Computed values

At the HSE06 level, Li replacing Mg in Sr2MgH6 (space group P-3m1, No. 164) shows a (1+/1−) CTL above the VBM of 1.51 eV and a (1+/1−) CTL below the CBM of 2.21 eV.
At the DD-RSH-CAM level, an O vacancy defect in gamma-BiB3O6 (site multiplicity 4, Wyckoff letter e, coordinates 0.19 0.53 0.32) (remark: further charges may be stable) shows a (2+/0) CTL above the VBM of 4.46 eV and a (2+/0) CTL below the CBM of 1.60 eV.
According to r²SCAN with HSE06 band edges, a Zn vacancy defect in stannite Cu2ZnGeS4 (remark: further charges may be stable) has a (1−/2−) CTL above the VBM of 0.28 eV and a (1−/2−) CTL below the CBM of 1.36 eV.
According to HSE06, a Cu interstitial in trigonal Se has a (1+/0) CTL above the VBM of 1.06 eV, a (1+/0) CTL below the CBM of 0.51 eV, a (0/1−) CTL above the VBM of 1.29 eV and a (0/1−) CTL below the CBM of 0.28 eV.
According to r²SCAN+rVV10 with HSE06 band edges, a H interstitial in V2O5 (space group C2/m, No. 12) has a (1+/0) CTL above the VBM of 2.35 eV and a (1+/0) CTL below the CBM of 0.79 eV.
According to r²SCAN with HSE06 band edges, O on N's site in BeAl2SiN4 (space group I-42m) has a (1+/0) CTL above the VBM of 4.62 eV and a (1+/0) CTL below the CBM of 0.07 eV.
According to r2SCAN, Sc replacing Ga neighboring a F interstitial in wurtzite GaN (space group P63mc, No. 186) (remark: Sc_Ga–F_i(+1) can rearrange into a lower defect; Sc_Ga–F_i can rearrange into a lower defect; the host may rearrange around Sc_Ga–F_i(+1)) has a (1+/1−) CTL above the VBM of -0.03 eV.
According to r²SCAN with HSE06 band edges, Li replacing Zn in BaZn2Si2O7 (space group Cmcm, No. 63) (remark: further charges may be stable) has a (0/1−) CTL above the VBM of 1.45 eV and a (0/1−) CTL below the CBM of 3.82 eV.
At the r2SCAN level, F replacing C neighboring P replacing C in 4H-SiC (space group P63mc, No. 186) (remark: at or just beyond a band edge in HSE06) shows a (0/1−) CTL above the VBM of 2.69 eV.
At the HSE06 level, an As antisite on the Ga site in Ga5As3S3 (space group Pmm2, No. 25) (on the 1a site, fractional coordinates 0, 0, 0) (remark: further charges may be stable) shows a (2+/1+) CTL above the VBM of 0.56 eV, a (2+/1+) CTL below the CBM of 1.15 eV, a (1+/0) CTL above the VBM of 1.02 eV and a (1+/0) CTL below the CBM of 0.69 eV.
According to r²SCAN+rVV10 with HSE06 band edges, Te on Sb's site in SbAs3Se6 (space group P21/m) has a (1+/1−) CTL above the VBM of 0.42 eV and a (1+/1−) CTL below the CBM of 0.52 eV.
At the r²SCAN with HSE06 band edges level, a Zn vacancy defect in ordered Hg0.5Zn0.5S (space group P-4m2, No. 115) (remark: further charges may be stable) shows a (4+/2+) CTL above the VBM of 0.22 eV, a (4+/2+) CTL below the CBM of 1.31 eV, a (2+/2−) CTL above the VBM of 0.58 eV and a (2+/2−) CTL below the CBM of 0.95 eV.